First-principles data

* an As vacancy near the interface of Al2O3 on cation-terminated In0.5Ga0.5As(001), 7.9 Å into the In0.5Ga0.5As from interface 1, the upper cation-terminated (001) face of In0.5Ga0.5As against Al2O3, at a site bonded to 2 Ga + 2 In: HSE06 (remark: one site in one model; one charge is only metastable; the defect moves or rebonds away from this site; not converged with the cell's size; this method missed its lab check) (-1/-3) charge transition level above the VBM of In₀.₅Ga₀.₅As 1.07 eV, E_CBM(In₀.₅Ga₀.₅As) − ε(-1/-3) -0.55 eV, -1/-3 trap level above the valence band edge of amorphous Al₂O₃ 3.47 eV, E_C − E_t (-1/-3, a-Al₂O₃) 1.96 eV, (-2/-3) charge transition level above the VBM of In₀.₅Ga₀.₅As 0.98 eV, E_CBM(In₀.₅Ga₀.₅As) − ε(-2/-3) -0.46 eV